Simulation summary

Formula & Space group & System & Theory & Remark & Result \\
\hline
ZnIn$_4$As$_4$S & R3m, No. 160 & - & EV93 & - & directionally averaged hole effective mass (harmonic mean) 0.108 mₑ \\
potassium pentaselenide (K$_2$Se$_5$) & C2/m, No. 12 & - & DFT-LDA & - & directionally averaged hole effective mass (harmonic mean) 0.474 mₑ \\
C$_{26}$H$_{26}$S$_2$ & P$\bar{1}$, No. 2 & - & mTASK & doubtful & directionally averaged hole effective mass (harmonic mean) 2.317 mₑ \\
C4H7BrINS2 & Cc & - & rVV10 & - & directionally averaged hole effective mass (harmonic mean) 2.350 mₑ \\
iodine trichloride (ICl$_3$) & P$\bar{1}$, No. 2 & at 1 GPa & rev-vdW-DF2 & - & directionally averaged hole effective mass (harmonic mean) 2.062 mₑ \\
C$_{12}$H$_{12}$N$_2$S$_2$ & P$\bar{1}$, No. 2 & - & DFT-LDA & - & directionally averaged hole effective mass (harmonic mean) 1.944 mₑ \\
yttrium niobate (YNbO$_4$) & I4$_1$/amd, No. 141 & - & mBJ & - & directionally averaged hole effective mass (harmonic mean) 1.874 mₑ \\
C$_{12}$H$_{14}$Cl$_4$N$_4$O$_2$Pt & P$\bar{1}$, No. 2 & at 4.5 GPa & GLLB-SC & doubtful & directionally averaged hole effective mass (harmonic mean) 4.570 mₑ \\
sulfurous dichloride (SOCl$_2$) & P2$_1$/c, No. 14 & at 1 GPa & HSE06+D3 & doubtful & directionally averaged hole effective mass (harmonic mean) 4.723 mₑ \\
AlGaP2Te4Se4 & P1 & +1% uniaxial strain along [100], other dimensions held & r2SCAN meta-GGA & - & directionally averaged hole effective mass (harmonic mean) 0.728 mₑ; strain-induced change in total energy 0.525 meV/atom; longitudinal stress in uniaxial tension (+) or compression (−) 0.533 GPa \\
Ca4Hf3O10 & I4/mmm & on the lattice of Sr4Hf3O10 & r2SCAN meta-GGA & - & directionally averaged hole effective mass (harmonic mean) 1.402 mₑ \\
Cs$_4$Rb$_4$ZnHgBi$_4$ & C2/m, No. 12 & at 1.5 GPa & WC & doubtful & directionally averaged hole effective mass (harmonic mean) 1.004 mₑ \\
higher manganese silicide Mn$_4$Si$_7$ & - & +1.6% uniaxial strain along [001] & r2SCAN meta-GGA & doubtful & directionally averaged hole effective mass (harmonic mean) 2.032 mₑ \\
Zr$_2$TiSn$_2$Se$_{10}$ & P3m1, No. 156 & - & r2SCAN+D3(BJ) & - & directionally averaged hole effective mass (harmonic mean) 0.866 mₑ \\
tristrontium aluminate (Sr$_3$Al$_2$O$_6$) & I4/mmm, No. 139 & -1.2% biaxial strain in the (100) plane & DFT (PBEsol) & - & directionally averaged hole effective mass (harmonic mean) 1.054 mₑ; strain-induced change in total energy 2.265 meV/atom; average in-plane normal stress (+ tensile, − compressive) -2.362 GPa \\
Ba$_3$SrPb$_2$O$_8$ & Amm2, No. 38 & - & r2SCAN meta-GGA & doubtful & directionally averaged hole effective mass (harmonic mean) 2.075 mₑ \\